{"compound": "SnSbTe", "space_group": "P-3m1", "method": "r²SCAN+rVV10", "heat of formation [eV per atom]": -0.18}
{"compound": "OsV3Hf2", "space_group": "R-3m", "method": "linear response in PBEsol", "electron-phonon interaction constant λ": 0.22}
{"compound": "PtBaGeH", "space_group": "P3m1", "method": "r²SCAN", "heat of formation [eV per atom]": -0.65}
{"compound": "Hg3Mo2O8", "space_group": "C2/m", "method": "r²SCAN+D4", "total magnetic moment per atom [μB/atom]": 0.00}
{"compound": "CuHfSiAs", "space_group": "P4/nmm", "method": "r²SCAN", "smallest principal plasma frequency [eV]": 1.98, "maximum plasma frequency over all directions [eV]": 4.13, "RMS Fermi velocity vF,rms [10⁵ m/s]": 7.26, "electron mean free path–resistivity product λρ_0 [10⁻¹⁶ Ω m²]": 29.8, "best-axis ρλ product [10⁻¹⁶ Ω m²]": 23.2, "ρλ along the worst axis [10⁻¹⁶ Ω m²]": 70.8}
{"compound": "In2IrLa6", "space_group": "P-62m", "method": "r²SCAN", "heat of formation [eV per atom]": -0.53}
{"compound": "BaIn4I6", "space_group": "I4/mmm", "method": "r²SCAN+rVV10", "D_calc [g/cm^3]": 5.17, "decomposition energy ΔEd (compound minus competing phases) [meV per atom]": 56, "cohesive energy [eV per atom]": 2.85}
{"compound": "SnWO4", "space_group": "P21/c", "method": "r²SCAN", "total magnetic moment per atom [μB/atom]": 0.00}